## Ta3Ir13 in P4/mmm
PBE results
total magnetic moment per atom: 0.00 Bohr magnetons per atom

## K4CoMo4O15 in P-3
r2SCAN+U results
formation energy per atom: -2.07 eV per atom

## Sr(OH)F in P4/nmm
r2SCAN+rVV10 results
volume: 11.5 Å³ per atom

## NaLuF4 in P1
r²SCAN results
crystal density: 6.56 g cm⁻³
cohesive energy per atom: 5.44 eV per atom